DFT results

r²SCAN+U run on KZnCrF6 in P-31c finished: average on-site force constant of K = 43 N/m, average on-site force constant of Zn = 180 N/m, average on-site force constant of Cr = 466 N/m, average on-site force constant of F = 126 N/m
r²SCAN run on yttrium disulfide in P21/c finished: average on-site force constant of Y = 117 N/m, average on-site force constant of S = 120 N/m